TaNbCo2Si2 [P-4m2] by DFT-HSE06 → volume 14 Å³ per atom
HgIn₂TeSe₃ [Cm] by HSE12 → volume 31 Å³ per atom